La4Rh7Bi6 (space group Im-3m, No. 229); DFT-r2SCAN; cell volume per atom: 23 Å3/atom